Calculated properties

With r2SCAN+rVV10, we obtain for an ultrathin sheet of Pd₂FeO₆ (P3̄1m) (3-layer) a work function of 7.22 eV.